Calculated properties

We ran DD-PBE0 on HSE06 geometries on N on O's site next to interstitial Li in monoclinic HfO2 in P21/c (charge -1, spin 1/2, on the O site with 4 Hf at a mean 2.20 Å, about C1 symmetry, nucleus: Hf with 7 O at 2.05 to 2.24 Å, 3.41 Å from the atom with the most spin) (remark: hardly checked against measurements for such a metal; this charge is never the stable one; the orbital term is left out, and may be large; the isotropic part lacks core polarization) and found that its ¹⁷⁷Hf Fermi contact hyperfine interaction is 23.8 MHz and its ¹⁷⁷Hf dipolar HFC A_dip (A∥ = A_iso + 2A_dip) is -1.02 MHz.